With r2SCAN+rVV10, we obtain for the reaction C2H4(g) → C2H4* (addition to dangling bonds; one C atom bonds to the bare site) at a bare C atom at a step's edge on otherwise H-passivated 4H-SiC(0001) surface with bilayer-high steps (a neighbouring C bears H, 2.62 nm² cell) a C-C bond length of the newly formed bond in the product of 1.60 angstrom.